HSE06 ΔSCF on r2SCAN+rVV10 geometries predicts that an N atom (in Cl3H3MoN2; bonded to 2 H and N; accepting an H bond from N, donating an H bond to Cl) of the adsorbed product of the step N-MoCl4* + N2H4 → N-MoCl3(NHNH2)* + HCl (earlier: MoCl5 binds at N-H and loses Cl as HCl) on NH2/NH-terminated β-Si3N4(0001) with 6.0 NH2 nm⁻² and 6.0 NH nm⁻² (at a coverage of 0.67/nm²) (remark: not checked against measurements; the product may have lower forms) has a N 1s core-electron binding energy shift (ΔCEBE) relative to N bound to 2 H and N in an isolated N2H4 molecule of -2.67 eV.
PBEsol ΔSCF on r2SCAN+rVV10 geometries gives an N atom (in C4H11HfN2; bonded to 2 C and Hf, and to Hf of the surface; N-C 1.46 to 1.48 Å, N-Hf 2.15 Å, N-surface Hf 2.27 Å) of the adsorbed product of the step O-Hf(NMe2)3* → O-Hf(NMe2)(NMeCH2)* + HNMe2 (earlier: Hf(NMe2)4 binds at O-H and loses NMe2 as HNMe2) on surface-hydroxylated m-HfO2(-111) (2.3 OH_t and 2.3 OH_br per nm²) (at a coverage of 0.76/nm²) (remark: not checked against measurements; the product may have lower forms) a N 1s ΔBE (ref.: N bound to 2 C and 1 Hf in gaseous Hf[N(CH3)2]4) of -0.12 eV.
PBEsol ΔSCF on r2SCAN geometries gives substitutional Ge on the Al site (Ge(Al)) in wurtzite AlN (space group P63mc, hexagonal) (charge -1, atom: N with 3 Al at 1.86 to 1.88 Å and 1 Ge at 2.02 Å, 2.0 Å from the defect) (remark: such values missed their lab check) an EB(N 1s) − EB(N 1s, perfect crystal) of -0.69 eV.
r2SCAN ΔSCF on r2SCAN+rVV10 geometries predicts that an N atom (bonded to 3 C) of intact adsorbed NEt3 on Ru(0001), with a quarter layer of O in hcp hollows (2×2) (coverage 0.99 per nm²) (remark: not checked against measurements) has a core-level N 1s binding-energy shift (relative to N bonded to 3 C in gaseous NEt3, after adding the adsorbate-free surface's work function) of -0.29 eV, an initial-state part of the N 1s shift (relative to N bonded to 3 C in gaseous NEt3, after adding the adsorbate-free surface's work function) of 2.10 eV and a final-state (screening) part of the N 1s shift (relative to N bonded to 3 C in gaseous NEt3, after adding the adsorbate-free surface's work function) of -2.39 eV.